DFT results

Q: What does r²SCAN give for an In atom (bonded to 6 O; 3.16 Å from the defect) at an O vacancy holding two H (charge 0; as two H on metals; the missing O was bonded to 1 In, 1 Ga and 2 Zn; nearest metals Ga at 1.9 Å, Zn at 2.1 Å, Zn at 3.1 Å, In at 3.3 Å and In at 3.4 Å) in amorphous InGaZnO4 generated with a cooling rate of 270 K/ps (remark: not checked against measurements; a learned potential made the glass; includes a lasting rearrangement of the glass; with the core hole its sign may differ)?
A: The initial-state ΔBE(In 1s) vs. the In mean in the defect-free film is 0.54 eV and the initial-state contribution to the In 1s binding energy shift, referenced to the same atom with no defect present is 0.68 eV.